{"formula": "Nb5W4Co", "sg": "P4/mmm, No. 123", "case": "biaxially strained by +3% in the (100) plane, cell otherwise fixed", "xc": "GAM", "remark": "not the ground state; doubtful", "calculated VBM–CBM gap [eV]": 0.0}
{"formula": "HfNb6P4", "sg": "P-6m2, No. 187", "xc": "vdW-DF3-opt1", "calculated VBM–CBM gap [eV]": 0.0}
{"formula": "ScInS2", "sg": "R3m", "xc": "HSE06", "calculated VBM–CBM gap [eV]": 0.9}
{"formula": "HgBiSb", "sg": "C2/m, No. 12", "xc": "M11-L", "calculated VBM–CBM gap [eV]": 0.0}